At the r²SCAN level, PdPtSb2Se2(0 1 0) [Pca21, #29] (slab: large) shows an adsorption energy of H by r2SCAN of -0.53 eV, an adsorption energy of OOH by r2SCAN of 3.90 eV and an adsorption energy of H less that of OOH by r2SCAN of -4.43 eV.